Task: estimate the r²SCAN result for an ordered substitutional alloy with Mo occupying 1/16 of the Ru sites in ruthenium metal (Ru) (space group P6_3/mmc) (charge-neutral Ru15Mo cell with P-6m2 symmetry, under [0001] uniaxial tensile stress, remaining stresses zero).
Answer: Cauchy stress at 1% tensile strain 5.75 GPa, Cauchy stress at 2.5% tensile strain 13.8 GPa, Cauchy stress at 5% tensile strain 25.6 GPa, Cauchy stress at 7.5% tensile strain 35.5 GPa, Cauchy stress at 8.8% tensile strain 39.6 GPa and Cauchy stress at 10% tensile strain 43.2 GPa

Q: What does PBEsol give for an ordered substitutional alloy with Nb occupying 1/16 of the W sites in wolfram (W) (space group Im-3m) (neutral W15Nb supercell, space group Pm-3m, uniaxial tension along [100], transverse stresses relaxed)?
A: The Cauchy stress at 1% tensile strain is 4.09 GPa, the Cauchy stress at 2.5% tensile strain is 9.90 GPa, the Cauchy stress at 5% tensile strain is 18.1 GPa, the Cauchy stress at 7.5% tensile strain is 24.2 GPa, the Cauchy stress at 10% tensile strain is 28.3 GPa and the Cauchy stress at 12.5% tensile strain is 29.7 GPa.